First-principles data

Q: What does DFT (r2SCAN) give for ZrTaNb₂N₄ (zirconium tantalum niobium nitride) in P3m1, no. 156 (-2.4% (0001) biaxial strain)?
A: The strain along the (0001) plane normal is 1.171 %.